With r²SCAN with HSE06 band edges, we obtain for Si on Ga's site in Ga2AlN3 (Imm2) (in the growth that favours it most) a formation energy with the Fermi level at midgap of -0.52 eV. Calculations on interstitial H in Cd2TeSe (I-42d) (in the growth that favours it most) with r²SCAN+rVV10 with HSE06 band edges yield a formation energy with the Fermi level at midgap of 1.57 eV. Calculations on a vacancy on the H sublattice in C6H4Ag2N2O5 (P21/c) (4e (0.16, 0.51, 0.37), μi from equilibrium with the host's decomposition phases) with r²SCAN+rVV10 with HSE06 band edges yield a formation energy with the Fermi level at midgap of 1.39 eV. With r²SCAN with HSE06 band edges, we obtain for a Sr self-interstitial in distorted perovskite SrHfS3 (in the growth regime where the defect forms most readily) (remark: further charges may be stable) a formation energy with the Fermi level at midgap of 1.28 eV.